Computed values

When Ti2AgCu (P4mm, No. 99) is calculated with DFT-HSE06, the calculated band gap is 0.00 eV.
We ran DFT-PBEsol on Ge3Se4O2 (P1, No. 1) ((010) biaxial strain, ε = +2.4%) and found that its static permittivity is 13.5.
We ran SevenNet-0 (machine-learned potential) on Sn2Ge4SiC (Fmm2, No. 42) (+2.4% uniaxial strain parallel to [001]) (remark: doubtful: it relaxed to a cell whose proportions differ from the given one's by over 8%; without LO-TO splitting) and found that its top optical phonon is 529 cm-1.
When ordered InP0.4As0.6 (Cm, No. 8) (under 3 GPa pressure) is calculated with DFT-r2SCAN, the lowest optical phonon at the zone centre (negative if imaginary) is 48.22 cm⁻¹.
When CaGeF6 (R-3, No. 148) is calculated with DFT-HSE06 (remark: doubtful), the hole mass (harmonic mean over directions) is 6.140 m_e.
We ran TASK on BaMgPt2O6 (Amm2, No. 38) (remark: doubtful) and found that its hole mass (harmonic mean over directions) is 2.084 m_e.
When Ba2Ca2P2O (I4/mmm, No. 139) is calculated with DFT-PBEsol, the mean electron mass is 0.16 m_e.
When K2AgIrCl6 (P-3m1, No. 164) is calculated with DFT-PBEsol, the hole mass (harmonic mean over directions) is 1.768 m_e, the shear modulus (Hill average) is 4.53 GPa, the Young's modulus (Hill average) is 12.28 GPa, the elastic constant C11 is 25.78 GPa and the elastic constant C12 is 10.58 GPa.
When BaPtAs2 (Cmcm, No. 63) is calculated with DFT-HSE06, the volume is 23.2 Å³/atom.
When Mg3Hg3Se5Te (P3m1, No. 156) is calculated with DFT-PBEsol (remark: without LO-TO splitting), the top optical phonon is 294 cm-1.
We ran DFT-r2SCAN on ordered In0.75Al0.25P0.5As0.5 (P3m1, No. 156) (-4.5% uniaxial strain parallel to [1-100]) (remark: without LO-TO splitting) and found that its top optical phonon is 389 cm-1.
When LaAg2Al2 (I4/mmm, No. 139) ((110) biaxial strain, ε = +0.75%) is calculated with DFT-HSE06, the lowest optical phonon at the zone centre (negative if imaginary) is 59.19 cm⁻¹.
We ran DFT (LDA) on MgCo2In (Fm-3m) and found that its volume is 13.3 Å³/atom.
When CdPt5P (P4/mmm, No. 123) is calculated with DFT-HSE06, the volume is 15.6 Å³/atom.
When HfNbMo2C4 (Pmm2, No. 25) is calculated with SOGGA11, the density of states within about 0.2 eV of the Fermi level is 0.457 states/eV per atom.
When HfTiWPd (P4mm, No. 99) is calculated with DFT-r2SCAN, the volume is 16.9 Å³/atom.
We ran DFT (LDA) on BSe (R-3m, No. 166) and found that its calculated smallest direct gap is 2.887 eV.
We ran DFT-HSE06 on ScGa4AlN6 (P3m1) and found that its calculated smallest direct gap is 3.270 eV.
When In2BP3 (I-4m2, No. 119) (-1.5% uniaxial strain parallel to [001]) is calculated with DFT-r2SCAN, the volume is 20.3 Å³/atom.
When ordered Hg0.25Zn0.75S0.75Se0.25 (R3m, No. 160) is calculated with DFT-PBEsol, the mean electron mass is 0.10 m_e.
When Fr4Na4Te3Se (I4mm) (+2% uniaxial strain along [110]) is calculated with HISS, the volume is 40.3 Å³/atom.
We ran PET-MAD-S 1.6 (machine-learned potential) on ordered Mg0.2Cd0.2Zn0.6Se (Imm2, No. 44) (remark: without LO-TO splitting) and found that its top optical phonon is 332 cm-1.
When Os6AlSi (P4/mmm) is calculated with DFT-PBEsol, the lowest optical phonon at the zone centre (negative if imaginary) is -74.24 cm⁻¹.
We ran PET-MAD-S 1.6 (machine-learned potential) on HfW2VC4 (P4/mmm, No. 123) and found that its shear modulus (Hill average) is 143.7 GPa, its Young's modulus (Hill average) is 370.6 GPa, its elastic constant C11 is 628.8 GPa, its elastic constant C12 is 123.7 GPa, its elastic constant C13 is 117.6 GPa and its elastic constant C33 is 661.3 GPa.
When TiTeSe2S2 (P-1, No. 2) ((100) biaxial strain, ε = +3.6%) is calculated with DFT (LDA), the energy relative to the unstrained cell is 14.82 meV/atom and the mean in-plane stress, positive in tension is 2.704 GPa.
We ran DFT-PBEsol on YbNi4Cd (F-43m) (-2% biaxial strain in the (111) plane) (remark: without LO-TO splitting) and found that its top optical phonon is 337 cm-1.
When Rh2PdZn3 (P4/mmm, No. 123) is calculated with r2SCAN+D3(BJ)-ATM, the energy of formation is -0.51 eV/atom.
When PbGe3 (C2/m, No. 12) is calculated with PET-OMAD-S (machine-learned potential), the bulk modulus is 49 GPa.
We ran r2SCAN+rVV10 on BaNiCu (P-6m2) and found that its density of states within about 0.2 eV of the Fermi level is 0.600 states/eV per atom and its mean Fermi velocity is 4.058 10⁵ m/s.
When Nb2Ni (Fmmm, No. 69) is calculated with DFT-PBEsol, the density of states within about 0.2 eV of the Fermi level is 0.813 states/eV per atom and the mean Fermi velocity is 4.551 10⁵ m/s.
We ran r2SCAN+D3(BJ) on BiNO2F6 (Cmmm, No. 65) and found that its lowest optical phonon at the zone centre (negative if imaginary) is -36.88 cm⁻¹.
We ran rVV10 on Ti2Mo2S5Te3 (P3m1) (+1.5% uniaxial strain along [1-100]) and found that its volume is 22.1 Å³/atom.